DFT results

1. SnSi5C6 [R3, No. 146], -1.6% (0001) biaxial strain: PBE+D3(BJ) conduction-band effective mass 0.36 m_e
2. zinc blende SiGe [F-43m, No. 216]: optB86b-vdW (remark: doubtful: it includes the strain energy of another functional's geometry) E − E(Pm) 5.58 meV/atom
3. TaNb2N3 [Cm], -1.5% biaxial strain in the (001) plane: PBE atomic volume 10.7 Å³ per atom
4. molybdenum diphosphide [Cmc21, No. 36]: r²SCAN longest Mo bond length in the first coordination shell 2.510 Å